Within LAK on r2SCAN geometries, a Ga atom (bonded to 4 O at 1.84 to 1.88 Å) in non-crystalline InGaZnO$_4$ (defect-free, quenched sample 3) (remark: such values missed their lab check; a learned potential made the glass) is found to have a C_Q (e²qQ/h) of ⁷¹Ga of -14.8 MHz.